Q: What does HSE06 (relaxed in HSE06) give for a-InGaZnO4 with interstitial F (site occupied as fluoride at defect charge -1, Zn cations 1.99, 2.08 and 2.44 Å from F, electron chemical potential at the CBM, ½F2 reference state) (remark: a learned potential made the glass; not checked against measurements; one site in one model)?
A: The E^f (q = -1) is -2.96 eV.

Task: estimate the rev-vdW-DF2 result for Mo(321) with adsorbed cyclo-CH2CHCHCHCHCH (remark: this method missed its lab check).
Answer: formation energy relative to CH4(g) and H2(g) 3.84 eV

Task: estimate the RPBE//rev-vdW-DF2 result for Zn(acac) adsorbed on Ru(0001) (acac: acetylacetonate) (remark: the same calculation in rev-vdW-DF2 missed its lab check).
Answer: E_form using solid Zn and CH4, H2O and H2 gases as references 6.28 eV

Q: What does rev-vdW-DF2 give for Rh(MeCp) adsorbed on Rh(211) (remark: this method missed its lab check)?
A: The formation energy (reference species: Rh(s), CH4(g), H2(g)) is 4.17 eV.